Simulation summary

An In atom (neighbours O at 2.05, 2.07, 2.15, 2.21 and 2.33 Å; nearest metal In at 3.16 Å; 2.75 Å from the defect) at interstitial H (charge +1; as a hydroxyl; nearest metals Ga at 2.5 Å, Zn at 2.6 Å, In at 2.7 Å, Zn at 2.8 Å and In at 3.0 Å) in a-InGaZnO (In:Ga:Zn = 2:1:1) was studied in r2SCAN meta-GGA (remark: not checked against measurements; a learned potential made the glass; includes a lasting rearrangement of the glass; without the cell's charged background, about 0.2 eV higher per unit of positive charge; with the core hole its sign may differ), where its initial-state In 1s binding-energy shift (relative to its element's mean in the defect-free film) equals 0.34 eV and its initial-state In 1s binding-energy shift (relative to the same atom without the defect) equals 0.43 eV.
The point defect Bi_Ge in diamond-cubic Ge [Fd3̄m, no. 227] (q = +1, without phonon-carrier scattering) was studied in r2SCAN + T-matrix and Boltzmann transport (remark: this method missed its lab check on dopants that give free carriers), where its lattice thermal conductivity at 300 K (1e17 defects/cm³) equals 60.3 W/(m K), its lattice thermal conductivity at 300 K (1e18 defects/cm³) equals 59.3 W/(m K), its lattice thermal conductivity at 300 K (1e19 defects/cm³) equals 53.4 W/(m K), its lattice thermal conductivity at 300 K (1e20 defects/cm³) equals 36.3 W/(m K) and its lattice thermal conductivity at 300 K (1e21 defects/cm³) equals 15.0 W/(m K).
Within optB88-vdW//rev-vdW-DF2, IrAl(110), Al/Ir-terminated: cyclo[C(CHCH₂)CHCHCHCH]* → cyclo[C(CCH₂)CHCHCHCH]* + H* (remark: the same calculation in rev-vdW-DF2 missed its lab check) is found to have an activation barrier from the adsorbed reactant of 1.15 eV.
an isolated pair of neutral Sn and Re atoms (lowest electronic state found, positive if the Re end is positive) was studied in scalar-relativistic r2SCAN, where its dipole moment (1.5 Å apart) equals -0.30 D, its dipole moment (1.6 Å apart) equals -0.20 D, its dipole moment (1.8 Å apart) equals 0.52 D, its dipole moment (2 Å apart) equals 1.34 D, its dipole moment (2.2 Å apart) equals 1.55 D and its dipole moment (2.4 Å apart) equals 1.62 D.
F on O's site in amorphous In-Ga-Zn oxide (In:Ga:Zn = 1:3:6) (at an O site originally bonded to In at 2.12 Å, Zn at 2.15 Å, In at 2.29 Å, In at 2.41 Å) was studied in HSE06 hybrid DFT (remark: a learned potential made the glass; not checked against measurements; one site in one model), where its reaction energy of filling the O vacancy (negative if favourable) (from ½F2, charge 0 when empty and +1 when filled, Fermi level at the conduction band minimum) equals -4.30 eV and its reaction energy of filling the O vacancy (negative if favourable) (from ½F2, charge +2 when empty and +1 when filled, Fermi level at the conduction band minimum) equals -4.33 eV.
The point defect Nᵢ in bixbyite In₂O₃ [Ia3̄, no. 206] (charge 0, spin 1/2, about C1 symmetry, nucleus: In with 6 O at 2.12 to 2.34 Å and 1 N at 2.13 Å, 2.13 Å from the atom with the most spin) was studied in HSE06 hybrid DFT, where its quadrupole coupling eQVzz/h of ¹¹⁵In equals -221 MHz, its field-gradient asymmetry η equals 0.10, its net spin on the atom (in its Voronoi cell) equals -0.002 electrons, its net s spin on the atom (in its PAW sphere) equals -0.003 electrons and its net p spin on the atom (in its PAW sphere) equals -0.003 electrons.
A surface Hf atom (bonded to 6 O, and to S of the adsorbate; 3.3 Å below the adsorbate-free surface's top heavy atom) beside intact adsorbed H2S on non-crystalline HfO₂ carrying 6.7 OH per nm² of surface (0.84 nm⁻² coverage) was studied in r2SCAN ΔSCF on r2SCAN+rVV10 geometries (remark: its lab check passed, but had no case like this; one small patch, and a learned potential made the glass; less sure for a transition metal in a compound), where its core-level Hf 4f7/2 binding-energy shift (relative to the substrate's own line) equals 0.25 eV, its initial-state part of the Hf 4f7/2 shift (relative to the substrate's own line) equals 0.18 eV and its final-state (screening) part of the Hf 4f7/2 shift (relative to the substrate's own line) equals 0.07 eV.
the reaction HCl* → Cl* + H* on Sc/Si-terminated ScSi(010) (axes c < a < b) was studied in rev-vdW-DF2 (remark: this method missed its lab check; probably too high; no saddle, as the path falls straight to the products; a reactant or product has no intact minimum), where its energy of the proposed path's top relative to the gas-phase reactant equals -0.54 eV.
Within r2SCAN on HSE06 geometries, the C_Si-N_O complex in low quartz (SiO₂) (charge 0, spin 1/2, about C1 symmetry, nucleus: O with 1 C at 1.39 Å and 1 Si at 1.64 Å, 2.29 Å from the atom with the most spin) (remark: in a test radical the isotropic part was over 25% off the all-electron value) is found to have an isotropic ¹⁷O hyperfine coupling a of -3.23 MHz and an axial ¹⁷O hyperfine coupling b (A∥ = a + 2b) of -7.44 MHz.
Within r2SCAN+rVV10, EtSH adsorbed on fluorinated monoclinic ZrO2(-111), with 18.0 F per nm² (coverage 0.75 per nm², intact) (remark: the surface is metastable, as it has a lower form; a bond of the surface opens) is found to have a net Bader charge on the adsorbate of 0.16 e and a vacuum level shift on adsorption of -0.59 eV.
Within LAK ΔSCF on r2SCAN geometries, a Ga atom (neighbours O at 1.87, 1.90, 1.93 and 1.97 Å; H at 1.69 Å; nearest metal Ga at 2.91 Å; 1.69 Å from the defect) at an O vacancy holding one H (charge +1; as H on metal; the missing O was bonded to 1 In and 2 Ga; nearest metals Ga at 2.0 Å, In at 2.0 Å, Ga at 2.4 Å, Ga at 3.5 Å and Zn at 3.5 Å) in a-InGaZnO (In:Ga:Zn = 2:3:1) (remark: not checked against measurements; a learned potential made the glass; without the cell's charged background, about 0.2 eV higher per unit of positive charge) is found to have a core-level Ga 2p binding-energy shift (relative to its element's mean in the defect-free film) of -0.23 eV.
Within r2SCAN+rVV10, polar orthorhombic (Pca21) ZrO2 with Mg on 6.25% of the cation sites and compensating vacancies on 3.12% of the O sites (stress-free, one quasi-random Zr30Mg2O62 cell, uniform polarization reversal with oxygen crossing the cation planes, through Pbcm) is found to have a volume per cation site (at the transition state) of 33.21 Å³ and a computed band gap (at the transition state) of 3.82 eV.